Computed values

HISS predicts that the (11-20) surface of SrMg2Rh (R3m) (6.9 Å film) has a calculated band gap of 0.0 eV.
DFT (PBEsol) gives Cs1 Mg4 P4 Rb3 (I4mm, #107) a calculated band gap of 1.6 eV.